RbAuICl (R3m)
functional: evGW@r2SCAN
calculated direct band gap: 7.137 eV